Compound & System & Functional & Remark & Result \\
\hline
near-interface Si dangling bond with two C and one N back-bonds at nitrided SiO₂ on 4H-SiC(112̄0) & 0.6 Å into the 4H-SiC from interface 1, total charge 0, reaction: Si-F + H2O → Si-OH + HF & HISS & one path at one site in one model; an end point may not be fully relaxed; the path dips below its start; the reactants have a lower arrangement; not checked against measurements & energy of the reaction's starting structure, taking the isolated uncharged passivated site plus H₂O in vacuum as zero 0.50 eV \\
Si dangling bond back-bonded to two Si and one O near the interface of the HfO₂/SiO₂/Si(001) stack & 0.6 Å into the Si from interface 1, the upper (001) face of Si against SiO2, total charge 0, reaction: Si-F + H2O → Si-OH + HF & HISS & one path at one site in one model; not checked against measurements & energy of the reaction's starting structure, taking the isolated uncharged passivated site plus H₂O in vacuum as zero 1.19 eV; E_TS − [E(neutral passivated site) + E(H₂O, gas)] 2.56 eV; E_FS relative to isolated neutral passivated site + H₂O(g) -0.44 eV \\